- amorphous Si3N4 with surface densities of 4.3 NH2 and 4.3 NH per nm², reaction Mo(CO)6 → Mo(CO)5* + CO at a full inhibitor layer of pivalic acid (bound by tBuCOOH + NH2* → C5H9O2* + NH3; 3.4 per nm²), 1.16 nm² surface unit cell, gas-phase pressure of 10 Pa: transition-state theory on HSE06-D3(BJ)//r2SCAN+rVV10 (remark: not checked against measurements; from a constrained structure, not a true saddle; its edge-sharing tetrahedra may be unusually reactive; one patch of a glass that a learned potential made; the final products' energy is unknown; the slab has a lower form; with estimated vibrations) lg(r_net / s⁻¹) per site, competing pathways excluded, T = 150 °C -71.7, lg(r_net / s⁻¹) per site, competing pathways excluded, T = 250 °C -58.1, lg(r_net / s⁻¹) per site, competing pathways excluded, T = 350 °C -48.8
- gaseous HfCl3(NHMe), name: trichloro(methylamido)hafnium: binary-encounter-Bethe (BEB) theory on Hartree-Fock orbitals with an ωB97M-V threshold (remark: not checked against measurements; Hartree-Fock's electronic state may differ from DFT's) maximum total electron ionization cross section σ_max 17.4 Å², energy of the electron-impact ionisation cross-section maximum 74 eV
- monoclinic (P21/c) ZrO2 with Gd on 6.25% and Si on 3.12% of cation sites and compensating vacancies on 1.56% of O sites, fully relaxed Zr29Gd2SiO63 supercell, one special quasi-random structure: DFT (LDA) (remark: not checked against measurements) ΔE vs. Pca2_1 -21.2 meV per formula unit
- Ge, H interstitial adjacent to the O interstitial (H_{i}–O_{i}), most stable configuration of each charge state: DD-r2SCAN minimum principal component of the elastic dipole tensor, charge state +1, Fermi level at the valence band maximum (positive for expansion) 4.4 eV, elastic dipole P_mid (intermediate eigenvalue, positive for outward expansion of the crystal), charge +1, E_F = VBM 5.2 eV, largest principal value of the elastic dipole tensor in charge state +1 with the Fermi level at the VBM (positive for lattice expansion) 17.2 eV
- gas-phase reaction CH3N(CH3)CHCHN(CH3)CH3 → 2 CH3N(CH)CH3: PBE0-D3(BJ) (remark: not checked against measurements) enthalpy change for the reaction at 298 K 382.1 kJ mol⁻¹, reaction entropy change, ΔS_r, at 298 K and 1 bar 186 J/(mol K)
- loss of OH from NbO(OH)3 to give NbO(OH)2 in the gas phase: PBE0-D3(BJ)//ωB97X-D3(BJ) (remark: not checked against measurements) bond cleavage energy at 0 K 5.00 eV
- amorphous multicomponent oxide with In, Ga and Zn cations in a mole ratio of 5:1:3, O atom (neighbours Zn at 2.08 Å (which has 4 O), In at 2.17 Å (4 O), In at 2.22 Å (5 O), In at 2.35 Å (5 O); 2.0 Å from the defect) at an O vacancy (charge +1; the missing O was bonded to 4 In; nearest metals In at 1.9 Å, In at 2.1 Å, In at 2.1 Å, In at 2.5 Å and Zn at 3.2 Å): DFT-r2SCAN (remark: a learned potential made the glass; the structure isn't a minimum in HSE06; it may ionize in a larger cell; this form is never the stable one in HSE06) l = 0 component of the spin population in the atom's PAW augmentation sphere 0.008 electrons, α minus β p-electron population in the atom's PAW sphere 0.049 electrons
- ZrO2 (space group Pca21), interstitial Au: DD-RSH-CAM (remark: the guest may have taken a host atom's site) nearest-neighbor Au-O distance (charge state -1) 2.35 angstrom
- atomic S on the Cu(111) surface, 2.0 S atoms/nm², most stable site: rev-vdW-DF2 perpendicular height of sulfur measured from the outermost atoms of the clean surface 1.67 angstrom, nearest-neighbor S–Cu distance 2.23 angstrom, Bader charge on S -0.53 e
- a-Al2O3 slab with 7.2 surface OH per nm², reaction Mo(C6H6)2 → Mo(C6H6)* + C6H6 at a full inhibitor layer of bis(dimethylamino)dimethylsilane (bound by SiMe2(NMe2)2 + H* → SiC4H12N* + C2H7N; 1.8 per nm²), less one molecule per cell,, 1.11 nm² surface unit cell, gas-phase pressure of 10 Pa: transition-state theory on optB88-vdW//r2SCAN+rVV10 (remark: not checked against measurements; a structure isn't fully relaxed; from a constrained structure, not a true saddle; one patch of a glass that a learned potential made; the slab has a lower form; the true top may be higher; with estimated vibrations) lg(r_net / s⁻¹) per site, competing pathways excluded, T = 150 °C -16.5, lg(r_net / s⁻¹) per site, competing pathways excluded, T = 250 °C -11.8, lg(r_net / s⁻¹) per site, competing pathways excluded, T = 350 °C -9.4
- B/P co-doped amorphous silica (3 B and 2 P per 14 Si, Si28B6P4O75 supercell), reaction B-O + H2 → B-H + H-O of one molecule with one B-O bond, single site chosen for a low-energy product: bond length 1.36 Å, B under attack bound to 3 O, departing O bound to 1 B and 1 Si with a bond angle of 149°: PBE0-D3(BJ) on r2SCAN+rVV10 geometries (remark: the same calculation in r2SCAN+rVV10 missed its lab check on reaction energies; the glass is a bond-switching model; other bonds change too) ΔE_rxn (vs. free molecule + empty glass, negative = favourable) 0.32 eV
- an isolated pair of neutral Mg and Co atoms, lowest electronic state found, the interaction energy over the bare nuclei's repulsion: scalar-relativistic r2SCAN (remark: not checked against measurements) interatomic screening function at 0.45 Å separation 0.0845, interatomic screening function at 0.5 Å separation 0.0688, interatomic screening function at 0.6 Å separation 0.0475, interatomic screening function at 0.7 Å separation 0.0340
- the gas-phase dissociation Zn(OEt)2 → Zn(OEt) + OEt: ωB97M-V//ωB97X-D3(BJ) (remark: not checked against measurements; a structure keeps a stray imaginary mode) bond cleavage energy at 0 K 3.51 eV
- Si3Ge (P-4m2) doped with 7.5×10²⁰ cm⁻³ phosphorus (6.25% of the Ge sites), ordered alloy supercell, periodic charge-neutral doping, pristine r2SCAN lattice constants, SOC not included: DFT-r2SCAN (remark: the same calculation in HSE06 missed its lab check) calculated energy gap change of the dopant-free host with an equal number of excess electrons in a homogeneous neutralizing background -0.001 eV
- gaseous Ga(OMe)2⁻, singlet, anion of: dimethoxogallium: ωB97X-D3(BJ) Hirshfeld charge on Ga -0.04 e, lowest Hirshfeld charge on a single methoxo ligand -0.49 e, maximum methoxo ligand charge (Hirshfeld) -0.48 e
- HF-adsorbed fluorinated rutile TiO2(110) (rearranged, terminal + bridging F, 3.5 HF/nm²), 1.15 nm² supercell: r2SCAN+rVV10 (remark: a rebuilt layer, which a real surface needn't reach; sensitive to the slab's thickness) pre-modification mean Bader charge, lifted surface O bonded to 3 added H -1.03 e, mean Bader charge after the modification, lifted surface O bonded to 3 H of the added atoms -1.21 e